First-principles data

## am-InGaZnO$_4$, In atom (neighbours O at 2.04, 2.06, 2.13, 2.19 and 2.20 Å; nearest metal Ga at 2.85 Å; 7.24 Å from the defect) at an O vacancy holding one H (charge 0; as H on metal; the missing O was bonded to 1 In, 1 Ga and 2 Zn; nearest metals Zn at 2.0 Å, Zn at 2.0 Å, Ga at 2.5 Å, In at 2.6 Å and Ga at 3.3 Å)
HSE06 on r2SCAN geometries results
remark: not checked against measurements; a learned potential made the glass; this method's Ga and In couplings were 30 to 70% too small in two measured radicals; the isotropic part lacks core polarization; this form is never the stable one in HSE06
¹¹⁵In isotropic hyperfine coupling constant: 52.6 MHz
principal value of A(¹¹⁵In) with the smallest magnitude: 51.3 MHz
second-strongest principal hyperfine coupling to the indium-115 nucleus: 51.8 MHz
largest-magnitude principal value of the ¹¹⁵In hyperfine tensor: 54.7 MHz